DFT results

Y2Zn2Sn in Cmmm, 119Sn Mössbauer spectrum / r²SCAN / isomer shift at Sn nuclei (CaSnO3 or SnO2 standard): 1.81 mm/s / electric quadrupole splitting at the tin nucleus: 1.26 mm/s / Vzz at the Sn nucleus: -14.2 ×10²¹ V/m² / electric field gradient asymmetry η at the tin nucleus: 0.69
Co1 Ni1 O12 V4 in P1 / HSE / calculated bandgap energy: 3.20 eV
Fe1 Ho1 Si1 in P4/nmm / r²SCAN / 5d-projected local density of states at the Fermi level per eV per holmium atom: 0.48 / 3d-projected local density of states at the Fermi level per eV per iron atom: 0.32 / 3p-projected local density of states at the Fermi level per eV per silicon atom: 0.13
Hf1 Ru1 Zr1 in I4mm, ruthenium-99 Mössbauer spectra / r²SCAN / chemical isomer shift of Ru relative to ruthenium metal: -0.07 mm/s / Ru quadrupole interaction eQV_zz: -0.01 mm/s / Vzz at the Ru nucleus: -0.167 ×10²¹ V/m² / electric field gradient asymmetry η at the ruthenium nucleus: 0.00
RbRe2O2F9 in P2/c / r2SCAN+rVV10 / Re spin moment magnitude (with SOC): 0.34 μB / total spin moment M_spin with spin–orbit coupling (SOC): 0.98 μB per formula unit
Cu1 S7 Sn1 Tb3 in P6_3 / HSE (remark: 4f levels left out) / calculated smallest direct gap: 2.56 eV / calculated Eg^SOC: 2.54 eV / calculated SOC-corrected minimum direct gap: 2.54 eV
Cu2 Pt1 Zn4 in I4/mmm / r²SCAN / imaginary part of the interband dielectric function at 3 eV: 9.3 / imaginary part of the interband dielectric function at 5 eV: 6.8
Co(IO3)2·4H2O in P2_1/c / r2SCAN+rVV10 / Co 3d PDOS per atom integrated over occupied states: 7.2 / Co 3d-band center vs. VBM (occupied states): -1.74 eV / H 1s PDOS per atom integrated over occupied states: 0.3 / H 1s-band center vs. VBM (occupied states): -8.71 eV / I 5p PDOS per atom integrated over occupied states: 2.2 / I 5p-band center vs. VBM (occupied states): -6.67 eV
C10H12N8O4 in C2/c / r2SCAN+rVV10 / shortest H–N distance: 1.01 Å / shortest C–N distance: 1.16 Å / shortest C–O distance: 1.24 Å / shortest C–C distance: 1.41 Å
Cu1 Ni1 Si2 Sr1 in I-4m2 / r²SCAN / DOS at EF: 0.52 per eV per atom
At1 In1 O1 in Pmmn / r2SCAN+rVV10 shifted to the HSE06 gap / calculated onset–gap separation (E_onset − E_gap): 0.45 eV / direct absorption onset at α = 10 μm⁻¹: 3.25 eV / linear absorption coefficient (direct transitions, 589 nm): 3.6 per μm / ideal solar conversion efficiency of a 0.5 micron thick PV cell without phonon-assisted absorption: 19.6 %
Gd1 In2 Ni9 in P4/mbm / r²SCAN / average QTAIM atomic volume of Gd: 16.4 Å3 / average QTAIM atomic volume of Ni: 12.5 Å3 / average QTAIM atomic volume of In: 16.2 Å3
Ca2 Mg1 N1 Sn1 in P4/mmm / r²SCAN / cell volume per atom: 21.1 Å3/atom
Co4 Fe1 La3 O15 Sr2 in R3m / r2SCAN+U / 4d-projected local density of states at the Fermi level per eV per strontium atom: 0.001 / 5d-projected local density of states at the Fermi level per eV per lanthanum atom: 0.002 / 4f-projected local density of states at the Fermi level per eV per lanthanum atom: 0.001 / 3d-projected local density of states at the Fermi level per eV per cobalt atom: 0.12 / 3d-projected local density of states at the Fermi level per eV per iron atom: 0.11 / 2p-projected local density of states at the Fermi level per eV per oxygen atom: 0.084
As2 Sb1 Sr3 in P-62m / r2SCAN+rVV10 / Vzz at the Sb nucleus: 43.9 ×10²¹ V/m² / electric field gradient asymmetry η at the antimony nucleus: 0.00 / unsigned quadrupole coupling constant (QCC) of Sb: 576 MHz / highest zero-field quadrupole resonance frequency of the Sb nuclei: 173 MHz / Vzz at the As nucleus: 34.1 ×10²¹ V/m² / electric field gradient asymmetry η at the arsenic nucleus: 0.00
Bi2 Cr1 Se4 in C2/m / HSE / calculated bandgap energy: 0.45 eV